First-principles data

Calculations on fluorite-type lutetium dihydride in Fm-3m, #225 (after r2SCAN structural relaxation) with r2SCAN + Boltzmann transport with a constant mean free path (remark: this method missed its lab check) yield a 1/(e·abs(mean RH)) at 295 K of 45.5 ×10²² cm⁻³ and a ratio of Hall mobility to mean free path (in nm) at 295 K of 0.0987 cm2/V·s. Calculations on yttrium tritelluride (YTe3) in Cmcm, #63 (DFT-r2SCAN optimised structure, a0 < c0 < b0) with PBEsol + Boltzmann transport with a constant mean free path (remark: the same calculation in r2SCAN missed its lab check; without dispersion, so weakly bound layers or chains may lie too far apart; so anisotropic that a polycrystal's value can lie far from the mean; numerically unsure, as it hardly conducts in one direction) yield a 1/(e·abs(mean RH)) at 295 K of 2.05 ×10²² cm⁻³.